At the r²SCAN level, interstitial O near the interface of amorphous Al2O3 on amorphous InGaZnO4 (5.0 Å into the amorphous Al2O3 from interface 2, bonded to 2 Al + 1 O at charge 0, bonded to 3 Al at charge -2) (remark: one site in one model; a metastable level in HSE06; not converged with the cell's size; the same calculation in HSE06 missed its lab check) shows a (0/-1) charge transition level above the VBM of amorphous InGaZnO$_{4}$ of 1.30 eV and a (-1/-2) charge transition level above the VBM of amorphous InGaZnO$_{4}$ of 1.15 eV.
At the TASK level, a V_O–2H complex near the a-SiO$_{2}$/a-InGaZnO$_{4}$ interface in model 2 (within non-crystalline SiO$_{2}$, 1.7 Å from interface no. 1) (remark: one site in one model; one charge is only metastable; the passivant doesn't stay bonded at the defect; includes a wider rearrangement of the stack; an unsure charge correction; its depth differs with its charge; the same calculation in HSE06 missed its lab check) shows a (+4/+3) charge transition level above the VBM of amorphous InGaZnO$_{4}$ of 4.25 eV.